Simulation summary

[HSE06] rhombohedral Fe1 Nb2 V3 [R-3m], +3% (0001) biaxial strain: E_strain = 22.12 meV per atom, ⟨σ∥⟩ (tension positive) = 8.107 GPa
[LDA] Pb5SeTe4 [C2/m], +3% biaxial strain in the (010) plane: E_strain = 16.47 meV per atom, ⟨σ∥⟩ (tension positive) = 2.639 GPa
[r2SCAN] orthorhombic ordered Ga0.75Al0.25Sb [Amm2], uniaxial ε_[001] = +2.4%, ε⊥ = 0: E_strain = 4.423 meV per atom, uniaxial stress σ (positive in tension) = 2.014 GPa
[PBEsol] tetragonal ordered In0.25Ga0.25Al0.5N [P-42m], +1.6% (110) biaxial strain: E_strain = 6.727 meV per atom, ⟨σ∥⟩ (tension positive) = 5.759 GPa
[PBEsol] orthorhombic ordered In0.5Ga0.5P0.5Sb0.5 [Pmm2], +2% (100) biaxial strain: E_strain = 7.866 meV per atom, ⟨σ∥⟩ (tension positive) = 2.353 GPa
[CHGNet 0.3.0 (machine-learned potential)] trigonal O1 Ti6 [P-31m], uniaxial [11-20] strain of +2%: E_strain = 0.659 meV per atom, uniaxial stress σ (positive in tension) = 0.638 GPa
[EAM (force field)] trigonal Al3 Co1 Cu1 Ni1 [P3m1], -0.8% (11-20) biaxial strain: E_strain = 0.978 meV per atom, ⟨σ∥⟩ (tension positive) = -1.517 GPa
[r2SCAN] orthorhombic ordered InAs0.25Sb0.75 [Pmm2], +2% (001) biaxial strain: E_strain = 4.816 meV per atom, ⟨σ∥⟩ (tension positive) = 1.145 GPa
[r2SCAN] tetragonal ordered In0.5Ga0.25Al0.25N [P-42m], (001) biaxial strain, ε∥ = -3%, ε⊥ = 0: E_strain = 29.74 meV per atom, ⟨σ∥⟩ (tension positive) = -12.54 GPa
[GFN1-xTB (tight binding)] laitakarite (Bi4Se3) [R-3m], +3% biaxial strain in the (0001) plane, other dimensions held: E_strain = 24.29 meV per atom, ⟨σ∥⟩ (tension positive) = 4.316 GPa
[PET-OMAD-S+D3(BJ) (machine-learned potential)] monoclinic Pt2 S3 Se3 Ti1 [Cm], -2.25% (001) biaxial strain: E_strain = 9.043 meV per atom, ⟨σ∥⟩ (tension positive) = -3.576 GPa
[PBEsol] SiO2 [P21/c], +0.75% biaxial strain in the (100) plane: E_strain = -1.423 meV per atom, ⟨σ∥⟩ (tension positive) = 0.381 GPa
[PBEsol] InGaZnO4 [R3m], -3% biaxial strain in the (11-20) plane: E_strain = 16.13 meV per atom, ⟨σ∥⟩ (tension positive) = -6.783 GPa
[BEEF-vdW] kesterite Cu2ZnGeTe4, +1% (110) biaxial strain: E_strain = 1.394 meV per atom, ⟨σ∥⟩ (tension positive) = 0.807 GPa
[PET-MAD-S 1.6 (machine-learned potential)] rhombohedral ordered Cd0.8Hg0.2Te [R3m], shear strain of +1.5% between the [11-20] and [0001] directions: E_strain = 0.226 meV per atom, shear stress = 0.137 GPa
[r2SCAN] orthorhombic Cd1 O3 Sr2 [Imm2], +2.4% (001) biaxial strain: E_strain = 10.42 meV per atom, ⟨σ∥⟩ (tension positive) = 4.284 GPa
[r2SCAN] trigonal Br1 Cs3 F2 [P-3m1], (10-10) biaxial strain, ε∥ = -4.5%, ε⊥ = 0: E_strain = 21.89 meV per atom, ⟨σ∥⟩ (tension positive) = -2.674 GPa
[PET-OMAD-S (machine-learned potential)] orthorhombic Cu2 Ge1 Hg1 Se2 Te2 [Fmm2], +1.6% (010) biaxial strain: E_strain = 3.873 meV per atom, ⟨σ∥⟩ (tension positive) = 1.503 GPa
[HSE06] hexagonal close-packed Ru, uniaxial [0001] strain of +3% (remark: doubtful): E_strain = 23.12 meV per atom
[r2SCAN] SiGe [Pmma], +1.5% biaxial strain in the (010) plane: E_strain = 5.544 meV per atom, ⟨σ∥⟩ (tension positive) = 2.881 GPa
[HSE06] orthorhombic C1 Ge3 Si2 [Imm2], shear strain of +1.5% between the [010] and [100] directions: E_strain = 0.718 meV per atom, shear stress = 0.860 GPa
[rigid-ion Morse (force field)] orthorhombic Ca1 Mg1 O2 [Pmmn], +0.8% (001) biaxial strain: E_strain = 1.188 meV per atom, ⟨σ∥⟩ (tension positive) = 2.019 GPa
[r²SCAN+D3(BJ)-ATM] rhombohedral Au1 Cs1 F6 [R-3], -3% (10-10) biaxial strain: E_strain = 4.087 meV per atom, ⟨σ∥⟩ (tension positive) = -1.339 GPa
[LDA] Te4As3PI4 [P3m1], +1.6% uniaxial strain along [1-100]: E_strain = 1.366 meV per atom, uniaxial stress σ (positive in tension) = 0.951 GPa
[GFN1-xTB (tight binding)] tetragonal Ge1 Si2 [I41/amd], uniaxial [100] strain of +2%: E_strain = 3.017 meV per atom, uniaxial stress σ (positive in tension) = 2.065 GPa
[LDA] orthorhombic Co1 P1 S1 [Pmn21], uniaxial ε_[100] = +2%, ε⊥ = 0: E_strain = 5.128 meV per atom, uniaxial stress σ (positive in tension) = 6.301 GPa
[LDA] rhombohedral I3 Sc1 [R-3], +3% (0001) biaxial strain: E_strain = 7.472 meV per atom, ⟨σ∥⟩ (tension positive) = 1.094 GPa
[r2SCAN] trigonal Cd1 Cl6 Cs1 Tl1 [P312], (0001) biaxial strain, ε∥ = +1.5%, ε⊥ = 0: E_strain = 2.132 meV per atom, ⟨σ∥⟩ (tension positive) = 0.639 GPa
[r2SCAN] monoclinic F6 Li1 V1 [C2/m], uniaxial [001] strain of +1.2%: E_strain = 0.169 meV per atom, uniaxial stress σ (positive in tension) = 0.356 GPa
[SevenNet-l3i5 (machine-learned potential)] KTaO3 [Pm-3m], +2.4% uniaxial strain along [001]: E_strain = 8.446 meV per atom, uniaxial stress σ (positive in tension) = 8.340 GPa
[PET-MAD-S 1.6 (machine-learned potential)] LiNbO3-type ZnSnO3 [R3c], uniaxial [1-100] strain of +4.5%: E_strain = 15.74 meV per atom, uniaxial stress σ (positive in tension) = 9.803 GPa
[r2SCAN] monoclinic Al2 N4 Sc1 Y1 [P2/m], (001) biaxial strain, ε∥ = +3.6%, ε⊥ = 0: E_strain = 44.11 meV per atom, ⟨σ∥⟩ (tension positive) = 17.40 GPa